Computed values

Within hybrid DFT (HSE06), interstitial manganese (Mn_i) in ordered Hf0.5Zr0.5O2 (Cmmm) is found to have a minimum Mn–O interatomic distance in charge state +5 of 1.83 Å, a minimum Mn–O interatomic distance in charge state +4 of 1.83 Å, a minimum Mn–O interatomic distance in charge state +3 of 1.83 Å, a minimum Mn–O interatomic distance in charge state +2 of 1.96 Å, a minimum Mn–O interatomic distance in charge state +1 of 1.99 Å and a minimum Mn–O interatomic distance in charge state 0 of 2.03 Å. Within hybrid DFT (HSE06), Mn on Sr's site in cubic SrTiO3 (Pm-3m) is found to have a minimum Mn–O interatomic distance in charge state 0 of 2.18 Å and a Mn displacement from the ideal lattice site, charge state 0 of 0.75 Å.